Within DFT-r2SCAN, a nearest-neighbor Al_Y–V_O pair in cubic Y₂O₃ (charge -2, C1 symmetry, atom: the defect's Al, with 2 O as neighbours) is found to have a largest wavenumber from the one-atom partial Hessian (rest of the lattice frozen) of 419 cm^-1, a second-highest vibrational wavenumber from the single-atom partial Hessian (all other atoms frozen) of 352 cm^-1 and an Einstein wavenumber along the softest principal axis (all other atoms fixed) of 271 cm^-1.
Within HSE06+D3(BJ)//r2SCAN+rVV10, Zn_2 cluster supported on a MoSe₂ monolayer (lowest-energy structure found, unreacted with the surface) (remark: the same calculation in r2SCAN+rVV10 missed its lab check) is found to have a cluster binding energy per atom vs. separated adatoms on the surface (positive = bound) of -0.06 eV, an energy cost of splitting off one atom as an isolated adatom of -0.11 eV and a mean adsorption energy per atom relative to free atoms (positive = exothermic) of 0.39 eV.
Be on Al's site next to Hf on Al's site in wurtzite AlN (P63mc) (charge -1, spin 1/2, about C1 symmetry, nucleus: N with 4 Al at 1.87 to 1.90 Å, 3.5 Å from the atom with the most spin) was studied in DFT-HSE06, where its net p-electron spin within the atom's projector augmented-wave sphere equals 0.014 electrons.
Within RPBE//rev-vdW-DF2, the reaction H2* → 2 H* on Ru(0001) precovered with 9.8 NH per nm² (1.02 nm² cell) (remark: the layer rearranges into a higher form than its reference, and a lower one may exist; getting through the layer probably has a higher barrier; it binds differently on the clean surface) is found to have a ΔETS relative to the clean surface (gas-phase reference for both) of 0.70 eV.
substitutional Si on the S site in freestanding 1T-ZrS₂ monolayer was studied in dielectric-dependent range-separated hybrid r2SCAN (remark: such values missed their lab check), where its (0/2-) defect level above the top of the valence band equals 2.25 eV, its (0/2-) defect level below the bottom of the conduction band equals 0.60 eV and its vacuum-referenced (0/-2) charge transition level equals -5.25 eV.
Within optB88-vdW//rev-vdW-DF2, the reaction Ta(NH)Cl4* → TaCl4* + NH* on N-terminated ε-TaN(10-11) (remark: the same calculation in rev-vdW-DF2 missed its lab check; a bond is so stretched that an adsorbate may be little more than its pieces; the saddle has no imaginary mode on a rigid slab; the barrier may be too low, as DFT didn't follow the whole path) is found to have an activation energy from the adsorbed reactant of 0.85 eV.
Within PBE0-D3(BJ)//ωB97X-D3(BJ), dissociative attachment of an electron to the isolated 1:1 pyridine adduct of NbCl₅ to give the NbCl₅⁻ anion and free pyridine (py: pyridine) (remark: not checked against measurements) is found to have a 0 K thermochemical limit for the reaction of -2.04 eV.
An O atom (of a hydroxyl; neighbours In at 2.16 Å (which has 5 O), In at 2.36 Å (7 O), In at 2.47 Å (6 O); H at 0.979 Å; 0.98 Å from the defect) at interstitial H (charge +1; as a hydroxyl; nearest metals In at 2.7 Å, In at 2.7 Å, In at 2.8 Å, In at 2.9 Å and In at 3.0 Å) in amorphous In-Ga oxide (In:Ga = 3:1) was studied in HSE06 ΔSCF on r2SCAN geometries (remark: a learned potential made the glass; includes a lasting rearrangement of the glass; without the cell's charged background, about 0.2 eV higher per unit of positive charge), where its O 1s core-level binding energy shift relative to the O average in the defect-free film equals 1.32 eV.
Within r2SCAN+rVV10, a 2-atom Ru cluster on hydroxylated monoclinic HfO₂(1̄11), with 2.3 terminal OH and 2.3 bridging OH per nm² (lowest-energy non-flat-lying structure) is found to have a shortest intracluster Ru–Ru distance of 2.25 Å, a distance to the nearest surface O atom of 2.07 Å, a cluster charge by Bader (QTAIM) partitioning of 0.13 e, a sum of the Hirshfeld spin moments of the cluster atoms of 3.9 μ_B and an adhesion energy of the cluster to the support, without cluster relaxation energy (positive = attractive) of 2.73 eV.
A nearest-neighbor S_O–Zn_Ga pair in beta-Ga₂O₃ (charge 0, spin 1/2, on the Ga site with 4 O at a mean 1.84 Å and the O site with 3 Ga at a mean 1.91 Å, about Cs symmetry, nucleus: O with 3 Ga at 1.84 to 1.94 Å, 3.08 Å from the atom with the most spin, mean of 2 alike) was studied in DFT-HSE06 (remark: this charge is never the stable one), where its principal component of A(¹⁷O) with the smallest absolute value equals -2.47 MHz, its ¹⁷O HFC principal value Aii (second largest in magnitude) equals -2.56 MHz, its largest-magnitude principal value of the ¹⁷O hyperfine tensor equals -12.5 MHz and its A_iso^core(¹⁷O) equals 2.50 MHz.
the gas-phase reaction HfI3 → HfI2 + I was studied in RPBE//PBE0-D3(BJ) (remark: not checked against measurements), where its enthalpy of reaction at 298 K equals 328.8 kJ mol⁻¹.
Within r2SCAN+rVV10, a parallel bilayer of CdI2-type ZnBr2 on SnSe2 with its upper layer shifted 1/6 of the cell's long diagonal from AbC CaB stacking (sites lettered from the bottom, anions upper-case, strained to a shared lattice, AbC AbC at 1/3) (remark: not checked against measurements) is found to have an interlayer sliding energy measured from the AbC AbC registry of 38.70 meV per unit cell, an interlayer separation measured between the facing planes of atoms of 3.612 Å and a potential step (top vacuum minus bottom vacuum) of 62.3 mV.
The point defect Pt_Si in RuSi (Pm3̄m) was studied in DFT-r2SCAN (remark: not checked against measurements), where its heat of solution of platinum (references: bulk Pt and bulk Si) equals 2.30 eV.
An O atom (bonded to 2 In and 1 Ga; 3.66 Å from the defect) at interstitial H (charge -1; as a hydroxyl; nearest metals Ga at 2.4 Å, Zn at 2.4 Å, In at 2.7 Å, Ga at 3.0 Å and Ga at 3.0 Å) in amorphous 1:3:2 indium-gallium-zinc oxide was studied in LAK on r2SCAN geometries (remark: such values missed their lab check; a learned potential made the glass; metals trap two of the electrons, and in HSE06 such forms are almost never as stable as charge +1), where its C_Q(¹⁷O) equals 5.93 MHz.
Within DFT (LDA), polar orthorhombic (Pca21) Hf₀.₅Zr₀.₅O₂ with Mg on 3.12% of the cation sites and compensating vacancies on 1.56% of the O sites ((001) film, equibiaxial strain +1%, one SQS realization (Zr₁₆Hf₁₅MgO₆₃), lowest unconstrained path found for polarization switching in 32 f.u.) (remark: not checked against measurements; the path passes a structure below both polar states; the saddle is unconfirmed) is found to have a ΔEsw (switching barrier) of 24.6 meV per formula unit.
Within B3LYP-D4/C-PCM, the fourth intermediate in the aqueous cleavage of the Si-O bond of SiF3-OSiH3 (a cluster model of SiO2) by F⁻ (6 further explicit waters, etchant at 1 mol/L, associative path; at this point: adduct) is found to have a distance between the central Si and the leaving O of 1.925 Å.